First-principles data

r2SCAN run on Pb2TeO5 in C2/c finished: band gap pressure coefficient = 2.9 meV/GPa, computed dE_g/d ln V = -0.23 eV, computed slope of the minimum direct gap vs. ln(V/V0) = -0.25 eV, bulk modulus under hydrostatic loading = 78.3 GPa